| formula | space group | case | expt. | functional | remark | result |
|---|---|---|---|---|---|---|
| ordered W$_{0.5}$Mo$_{0.5}$O$_3$ | Pm | 2D sheet, 2L | - | PBE0@PBE | - | computed minimum direct band gap 3.869 eV |
| HfSnSSe3 | P3m1 | Cl substituting for S, 1 in 4 | - | r2SCAN+D3(BJ) | - | energy of substitution -0.23 eV |
| Si6GeC2Sn3 | Cm | - | - | DFT-r2SCAN | - | mean nearest-neighbour (NN) distance of germanium for a coordination number of 4 2.403 angstrom; mean nearest-neighbour (NN) distance of carbon for a coordination number of 4 2.049 angstrom |
| Al$_3$NPSb | Cm | (010) slab, 5.4 Å thick film | - | DFT-PBEsol | - | E$_{vac}$ − E$_{CBM}$ 4.74 eV |
| N$_2$TaW | P-6 | - | - | PET-OMat-S (machine-learned potential) | - | ΔE$_f$ -0.77 eV/atom |
| CoMnNi$_2$ | Pmmm | (110) slab, 4.1 Å thick film | - | DFT-PBEsol | not the ground state | average nearest-neighbor distance ⟨d$_{NN}$⟩ 2.375 angstrom; distance between the top and bottom atomic planes of the slab 2.358 angstrom; minimum atomic pair distance r$_{min}$ 2.349 angstrom |
| CGeSiSn | P3m1 | (11-20) slab, 3.7 Å thick film | - | DFT-PBEsol | - | computed band-gap energy 0.75 eV |
| fluorite CdF$_2$ | Fm-3m | (110) slab, 5.8 Å thick film | CdF2 (fluorite, Fm-3m): electron affinity = 4 eV (single crystal, photoemission yield) | HSE06@PBE | - | E$_{vac}$ − E$_{CBM}$ 4.18 eV |
| In$_2$Ni | I4/mcm | Pt$_\text{Ni}$, 1 out of 8 | - | TPSS | - | DOS within ~0.4 eV of E$_F$ 0.472 states/eV per atom |
| ordered In$_{0.5}$Ga$_{0.5}$N | I-42d | (110) slab, 5.1 Å thick film | - | PBE0@PBE | - | E$_{vac}$ − E$_{CBM}$ 4.27 eV |
| In2AlGaS6 | R3, #146 | - | - | PET-MAD-S 1.6+D3(BJ) (machine-learned potential) | - | transverse sound velocity v$_t$ of the polycrystalline aggregate 2.743 km s⁻¹; Debye temperature from elastic constants 339.8 K |
| GaZr$_2$ | I4/mcm | (101) slab, 4.2 Å thick film | - | MACE-MPA-0 (machine-learned potential) | - | γ$_{surf}$ 1.61 J m-2 |